Simulation summary

CrO2 (chromium(IV) oxide), (100) slab, t ≈ 9 Å, outermost O atoms replaced with Se
functional: PBE
density of states within about 0.2 eV of the Fermi level: 0.412 states/eV per atom
spin polarisation near the Fermi level: 72.38 %
largest spin moment on one atom: 2.430 μB

α-elemental bismuth, (11-20) face, 11.4 Å thin film
functional: PBE
remark: doubtful
density of states within about 0.2 eV of the Fermi level: 0.129 states/eV per atom

Co2LaGe2 (space group #139)
functional: revPBE
density of states within about 0.2 eV of the Fermi level: 0.991 states/eV per atom

PdNi2 (space group Immm), (010) surface, 7.0 Å film
functional: PBEsol
density of states within about 0.2 eV of the Fermi level: 1.745 states/eV per atom
spin polarisation near the Fermi level: -78.49 %
largest spin moment on one atom: 0.785 μB